Computed values

According to transition-state theory on rev-vdW-DF2//r2SCAN+rVV10, the reaction Ru(tmm)(CO)3 → Ru(CO)3* + tmm* (Ru(tmm)(CO)3 = tricarbonyl(trimethylenemethane)ruthenium) at a full inhibitor layer of butyltrihydroxysilane (bound by Si(nBu)(OH)3 → SiC4H11O3* + ½ H2; 5.4 per nm²) on Cu(111) (clean surface) (10 Pa gas pressure, 1.48 nm² cell) (remark: not checked against measurements; a surface atom is drawn up, over an unknown barrier; from a constrained structure, not a true saddle; its electronic state is in doubt; the final products' energy is unknown; the reference layer relaxed to a lower form; with estimated vibrations) has a log10 of the site-normalised net rate (s⁻¹) at 150 °C, parallel reactions not considered of -46.2, a log10 of the site-normalised net rate (s⁻¹) at 250 °C, parallel reactions not considered of -37.4 and a log10 of the site-normalised net rate (s⁻¹) at 350 °C, parallel reactions not considered of -31.5. According to transition-state theory on optB88-vdW//r2SCAN+rVV10, the reaction Ru(chd)(CO)3 → Ru(chd)(CO)2* + CO* (Ru(chd)(CO)3 = tricarbonyl(1,3-cyclohexadiene)ruthenium) on native-oxide model for ruthenium consisting of a disordered RuO2 layer on Ru(0001) with 3.8 OH per square nanometre (10 Pa gas pressure, 1.57 nm² cell) (remark: r2SCAN+rVV10 missed its lab check on sticking probabilities; a lower, reacted state exists; its electronic state is in doubt; one patch of a glass that a learned potential made; the product can fall back, so it assumes a further step that takes 1 s; with estimated vibrations) has a log10 of the site-normalised net rate (s⁻¹) at 150 °C, parallel reactions not considered of -6.1, a log10 of the site-normalised net rate (s⁻¹) at 250 °C, parallel reactions not considered of -8.0, a log10 of the site-normalised net rate (s⁻¹) at 350 °C, parallel reactions not considered of -9.3 and a log10 of the site-normalised net rate (s⁻¹) at 450 °C, parallel reactions not considered of -10.2. According to transition-state theory on r2SCAN+rVV10, the reaction O-[C3H9Si]* + NiCp2 → O-Ni(C5H5)* + [C3H9Si]C5H5 (NiCp2 = bis(cyclopentadienyl)nickel) at a full inhibitor layer of (dimethylamino)trimethylsilane (bound by SiMe3(NMe2) + H* → SiC3H9* + C2H7N; 2.8 per nm²) on amorphous SiO2 surface with an OH density of 4.1 nm⁻² (10 Pa gas pressure, 1.45 nm² cell) (remark: not checked against measurements; its electronic state is in doubt; one patch of a glass that a learned potential made; the slab has a lower form; with estimated vibrations) has a log10 of the site-normalised net rate (s⁻¹) at 150 °C, parallel reactions not considered of -32.6, a log10 of the site-normalised net rate (s⁻¹) at 250 °C, parallel reactions not considered of -26.3 and a log10 of the site-normalised net rate (s⁻¹) at 350 °C, parallel reactions not considered of -22.1. According to transition-state theory on HSE06-D3(BJ)//r2SCAN+rVV10, the reaction Ru(acac)(CO)2* + H2 → RuH(CO)2* + Hacac on β-Si3N4(0001) with 6.0 OH and 6.0 NH per nm², carrying the product of O-H* + Ru(acac)2(CO)2 → O-Ru(acac)(CO)2* + Hacac (10 Pa gas pressure, 1.50 nm² cell) (remark: not checked against measurements; the precursor's own reaction is doubtful; the slab has a lower form) has a log10 of the site-normalised net rate (s⁻¹) at 150 °C, parallel reactions not considered of -1.4, a log10 of the site-normalised net rate (s⁻¹) at 250 °C, parallel reactions not considered of -0.7, a log10 of the site-normalised net rate (s⁻¹) at 350 °C, parallel reactions not considered of -0.2 and a log10 of the site-normalised net rate (s⁻¹) at 450 °C, parallel reactions not considered of 0.1.